Calculated properties

| crystal | symmetry | system | theory | mean outward NN displacement Δr around the defect [angstrom] | greatest distance moved by any host atom [angstrom] |
|---|---|---|---|---|---|
| beta-Ge3N4 | P63/m | neutral N vacancy (site 1 of 2), 28-atom cell | DFT-PBE | -0.095 | 0.118 |
| In3Al2P5 | Imm2 | neutral Al vacancy, 30-atom cell | DFT-PBE | -0.060 | 0.316 |
| pyrite-type palladium diselenide | - | neutral Pd vacancy (VPd), 24 atoms/cell | DFT-PBEsol | 0.001 | 0.076 |
| zinc oxide | Imm2 | neutral Zn vacancy (VZn), (110)-oriented, in-plane biaxial strain of -4.5%, supercell size 32 atoms | DFT-PBEsol | 0.082 | 0.137 |
| Sb6SSe4Te4 | Cm | neutral Se vacancy (VSe) (3-fold site), 30 atoms/cell | r²SCAN+D3(BJ) | -0.191 | 0.603 |
| In2GaAlO6 | R3 | neutral Ga vacancy, 40-atom cell | DFT-PBEsol | 0.208 | 0.315 |
| TaMoS4 | P-6m2 | neutral Mo vacancy (VMo), 24 atoms/cell | PBE+D3(BJ) | 0.039 | 0.057 |
| CdMgZn2S4 | P3m1 | neutral Zn vacancy (VZn) (site 1 of 2), 32 atoms/cell | DFT-PBEsol | 0.023 | 0.149 |
| Cu2CdO4 | I41/amd | neutral Cu vacancy, 28-atom cell | DFT (LDA) | 0.340 | 0.628 |
| GeSi5N8 | Pm | neutral N vacancy (VN) (site 8 of 8), 28 atoms/cell | DFT-PBEsol | -0.043 | 0.044 |
| TaSi5Ge6 | P-4m2 | neutral Si antisite on the Ge site (SiGe) (site 1 of 3), 24 atoms/cell | DFT-PBEsol | -0.045 | 0.378 |
| TaMoS2Se2 | P-6m2 | neutral Se antisite on the S site (SeS), 24 atoms/cell | PBE+D3(BJ) | 0.054 | 0.056 |